RPBE//rev-vdW-DF2 predicts that CN* ⟶ C* + N* on NbSi<sub>2</sub>(10-12) with Si termination (remark: not checked against measurements; the surface itself rearranges) has a reaction energy with each species adsorbed separately of -0.27 eV.
r2SCAN ΔSCF predicts that a Ga atom (neighbours O at 1.93, 1.97, 1.98, 2.02 and 2.34 Å; H at 1.62 Å; nearest metal Ga at 2.83 Å; 1.62 Å from the defect) at interstitial H (charge -1; as H on metal; nearest metals Ga at 1.6 Å, Ga at 2.2 Å, Ga at 3.2 Å, Ga at 3.3 Å and In at 3.4 Å) in amorphous mixed oxide of indium, gallium and zinc in the atomic proportions 1:4:1 (remark: not checked against measurements; a learned potential made the glass; usually not the lowest form at this charge; includes a lasting rearrangement of the glass; without the cell's charged background, about 0.2 eV higher per unit of positive charge) has an E<sub>B</sub>(Ga 2p) − ⟨E<sub>B</sub>(Ga 2p, defect-free film)⟩ of -0.69 eV.
r2SCAN ΔSCF on r2SCAN+rVV10 geometries gives a surface Rh atom (bonded to 9 Rh, and to F of the adsorbate; level with the adsorbate-free surface's top heavy atom; one of 7 alike) beside the adsorbed product of the step MoF6 → MoF5* + F* on clean Rh(111) (coverage 1.01 per nm²) (remark: its lab check passed, but had no case like this; the product may have lower forms) a Rh 3d5/2 core-level binding energy relative to E<sub>F</sub> (calibrated against one experimental peak) of 306.87 eV, a Rh 3d5/2 core-level shift with respect to the substrate line of -0.35 eV, an initial-state part of BE(Rh 3d5/2) − BE(substrate Rh 3d5/2) of -0.36 eV and a final-state component of the Rh 3d5/2 CLS (referenced to the substrate line) of 0.01 eV.
r2SCAN+rVV10 predicts that a pseudomorphic Hf overlayer on V(100) (3 monolayers) (remark: the slab's magnetism may be an artefact) has a vacuum level relative to the Fermi level of 4.24 eV, a min. distance, first deposited layer to substrate vanadium atoms of 2.85 Å, an unsigned Hirshfeld spin moment per atom in the outermost layer of 0.43 μ_B and a d-band center of the top layer relative to the Fermi level of 1.73 eV.